Computed values

Within HSE06 + SOC, the Ga0.75Al0.25Sb/AlSb heterojunction, coherently strained to (001)-oriented InAs is found to have a conduction band offset E_c(AlSb) − E_c(Ga0.75Al0.25Sb) of 0.182 eV, a valence band offset E_v(Ga0.75Al0.25Sb) − E_v(AlSb) of 0.339 eV, a calculated bandgap of Ga0.75Al0.25Sb of 0.898 eV and a calculated bandgap of AlSb of 1.419 eV.